At the LAK level, cubic AlPt$_3$ (-2% (111) biaxial strain) shows a DOS within ~0.2 eV of E$_F$ of 0.646 states/eV per atom, a mean Fermi speed of 3.981 10⁵ m/s, an elastic strain energy of 15.58 meV per atom and a mean in-plane stress (negative in compression) of -8.732 GPa.